Calculated properties

r2SCAN run on UIr3B2 (P6/mmm, no. 191), [0001] axis strained uniaxially by +0.5% (remark: doubtful) finished: frequency of the lowest Γ-point optical mode (negative values denote imaginary frequencies) = 63.76 cm^-1
LDA run on CH3SiNO (Pnma), +2% biaxial strain in the (001) plane finished: calculated smallest direct gap = 5.437 eV